amorphous mixed oxide of indium, gallium and zinc in the atomic proportions 3:1:2, In atom (with a share of the trapped electrons; neighbours O at 2.00, 2.25 and 2.39 Å; nearest metal In at 2.85 Å; 1.54 Å from the defect) at an O vacancy (charge 0; the missing O was bonded to 2 In, 1 Ga and 1 Zn; nearest metals In at 1.5 Å, In at 1.7 Å, Ga at 2.3 Å, Zn at 2.9 Å and Ga at 3.4 Å)
functional: r²SCAN
remark: such values missed their lab check, which had only other elements; a learned potential made the glass; includes a lasting rearrangement of the glass
¹¹⁵In quadrupolar coupling constant C_Q: -562 MHz
electric field gradient asymmetry parameter: 0.52

Si–F bond breaking by H₃PO₄-assisted water attack on the Si(OSiH₃)₃–F cluster model of fluorinated SiO₂ in aqueous media, microsolvated by 3 extra waters, 1 mol/L etchant, associative route
functional: ωB97M-V/C-PCM//B3LYP-D4
remark: this method missed its lab check; a structure keeps a stray imaginary mode
relative free energy at 25 °C of the adduct formed as the second intermediate, with the sum of the isolated reactants set to zero: 71.8 kJ mol⁻¹

wurtzite AlN co-doped with Zn (33.3% of cation sites) and Ta (16.7% of cation sites), stress-free, Al₂₄Zn₁₆Ta₈N₄₈ SQS supercell, one configuration
functional: r²SCAN
remark: linear only in small strains
piezoelectrically stiffened longitudinal sound velocity along the c axis: 6.58 km s⁻¹

amorphous mixed oxide of indium, gallium and zinc in the atomic proportions 5:1:6, Zn atom (bonded to 4 O; 3.88 Å from the defect) at an O vacancy holding two H (charge 0; as two H on metals; the missing O was bonded to 1 In, 1 Ga and 1 Zn; nearest metals Zn at 1.9 Å, Ga at 1.9 Å, In at 2.3 Å, Zn at 3.4 Å and Zn at 3.5 Å)
functional: r²SCAN
remark: such values missed their lab check; a learned potential made the glass
⁶⁷Zn C_Q: 34.6 MHz
electric field gradient asymmetry parameter: 0.72

Ga₂PtLi (Fm3̄m), r2SCAN-relaxed structure
functional: HSE
ρ₀λ product (constant mean free path approximation): 10.9 ×10⁻¹⁶ Ω m²

O-site F in amorphous In-Zn mixed oxide ([In]:[Zn] = 1:5), threefold O site in the pristine host with Zn at 1.98 Å and In at 2.09 and 2.10 Å, EF = EC, ½F₂ and ½O₂ as references
functional: HSE
remark: a learned potential made the glass; not checked against measurements; one site in one model
defect formation energy E^f[X^q] for q = +1: -1.64 eV

polar orthorhombic (Pca21) HfO₂ with Sr on 3.12% of the cation sites and compensating vacancies on 1.56% of the O sites, (111) film, εxx = εyy = 0%, single SQS cell (Hf₃₁SrO₆₃), lowest unconstrained switching pathway found, 32 f.u. switched
functional: r2SCAN+rVV10
remark: not checked against measurements
ferroelectric switching barrier: 50.8 meV per formula unit

clean (110) surface of tungsten, HfCl4 adsorbed on a full inhibitor layer of pyrrole (bound by pyrrole → C4H4N* + ½ H2; 4.7 per nm²), less one molecule per cell,, slab cell with a surface area of 1.48 nm²
functional: r2SCAN+rVV10
d_min(Hf_molecule–C_inhibitor): 2.26 Å
d_min(Cl_molecule–W_surface): 2.73 Å
vertical distance of the precursor's Hf above the undisturbed layer's highest heavy atom: -0.4 Å
Bader net charge of the adsorbate: -0.26 e